Simulation summary

aqueous-phase Ge–N bond scission by F⁻ in the model cluster GeF3-NHGe(OH)3 for the oxidised surface of germanium nitride, 3 additional explicit water molecules, 1 M etchant, associative mechanism by ωB97M-V/SMD//B3LYP-D4 (remark: this method missed its lab check) -> electronic energy of the fourth transition state relative to the separated reactants (Ge-N breaks) -138.4 kJ/mol, electronic energy of the product complex relative to the separated reactants -175.8 kJ/mol